We ran LAK on InAl3NSb3 (R3m, rhombohedral) (remark: doubtful: it includes the strain energy of another functional's geometry) and found that its E_f is -0.11 eV per atom.
We ran PET-OMat-S (machine-learned potential) on FePt3Ni8 (P2/m, monoclinic) and found that its E_f is -0.11 eV per atom.
We ran DFT-r2SCAN on Ni4Co4Si3Ge (Pm) and found that its E_f is -0.32 eV per atom.
When Sn2TiPbO6 (P4mm, tetragonal) is calculated with DFT-PBEsol, the E_f is -1.92 eV per atom.
We ran MACE-MPA-0 (machine-learned potential) on LiIrPb2O6 (R3, rhombohedral) (remark: doubtful: it relaxed to a cell whose proportions differ from the given one's by over 8%) and found that its E_f is -1.25 eV per atom.
When HfSe2 (R-3m, rhombohedral) is calculated with r2SCAN+D3(BJ), the E_f is -1.56 eV per atom.
We ran DFT-r2SCAN on Ba2SbGeAs (P21/m, monoclinic) and found that its E_f is -0.98 eV per atom.
We ran DFT-r2SCAN on AgInSb (R3m, rhombohedral) and found that its E_f is 0.15 eV per atom.
We ran RPA@r2SCAN on Nb3TiC2N2 (P3m1, trigonal) and found that its E_f is -0.96 eV per atom.
We ran DFT-PBEsol on PbAg2IrF8 (P2/m, monoclinic) and found that its E_f is -1.49 eV per atom.
We ran PET-OMat-S (machine-learned potential) on Nb2Co3Si (P63/mmc) and found that its E_f is -0.47 eV per atom.
When Sc8Au6CdIn (C2/m, monoclinic) is calculated with rMS-RPBEl (remark: doubtful: it includes the strain energy of another functional's geometry), the E_f is -0.79 eV per atom.
When Sr2CrTaO6 (P4/mbm, tetragonal) is calculated with DFT-r2SCAN (remark: not the ground state), the E_f is -3.14 eV per atom.
When ScPd6In2 (P-62m, hexagonal) is calculated with r2SCAN-L, the E_f is -0.57 eV per atom.
When Nb4Rh4As3P (Pm, monoclinic) is calculated with DFT-r2SCAN, the E_f is -0.75 eV per atom.
When Pb2TiTaO6 (P4/mmm, tetragonal) is calculated with DFT-r2SCAN, the E_f is -2.45 eV per atom.
When CuPbF6 (P-31c, trigonal) is calculated with DFT-r2SCAN, the E_f is -1.97 eV per atom.
When VAu3 (Pm-3m, cubic) is calculated with DFT-HSE06, the E_f is -0.14 eV per atom.
We ran DFT-PBEsol on Cs5AuAsP (R-3m, rhombohedral) (ordered R-3m structure with 100% unlike-atom pairs) and found that its E_f is -0.38 eV per atom.
When Ge5S2SeTe2 (I4mm, tetragonal) is calculated with PET-MAD-S 1.6 (machine-learned potential), the E_f is -0.06 eV per atom.
When WZrSTe3 (P3m1, trigonal) is calculated with rev-vdW-DF2, the E_f is -0.54 eV per atom.
We ran rMS-RPBEl on ordered Ge0.5Si4.5C (P3m1, trigonal) (remark: doubtful: it includes the strain energy of another functional's geometry) and found that its E_f is 0.58 eV per atom.
When In3GaPAs3 (Cm) is calculated with DFT (LDA) (remark: doubtful: it includes the strain energy of another functional's geometry), the E_f is -0.24 eV per atom.
We ran MACE-MPA-0 (machine-learned potential) on VNi6Ge6 (P6/mmm, hexagonal) and found that its E_f is -0.24 eV per atom.
When CoPt4Ni3 (I4/mmm) is calculated with WC, the E_f is -0.08 eV per atom.
When Nb2AlSn3 (Fdd2, orthorhombic) is calculated with r2SCAN+rVV10 (remark: doubtful: it includes the strain energy of another functional's geometry), the E_f is -0.08 eV per atom.
When ScBiTe (P4/nmm) is calculated with DFT-PBEsol, the E_f is -0.78 eV per atom.
When In4Al3As4Bi3 (R3m, rhombohedral) is calculated with DFT-r2SCAN, the E_f is -0.22 eV per atom.
When C14H14I2N2OZn (P-1, triclinic) is calculated with SevenNet-0 (machine-learned potential) (remark: doubtful: it includes the strain energy of another functional's geometry), the E_f is -0.22 eV per atom.
When Ba3ScMn2O9 (P-3m1, trigonal) is calculated with DFT-r2SCAN (remark: not the ground state), the E_f is -2.78 eV per atom.
When Al3B3N4As2 (P3m1) is calculated with PET-OMAD-S (machine-learned potential), the E_f is -0.54 eV per atom.
When TaCu3Al (Cmcm, orthorhombic) is calculated with optB88-vdW (remark: doubtful: it includes the strain energy of another functional's geometry), the E_f is -0.02 eV per atom.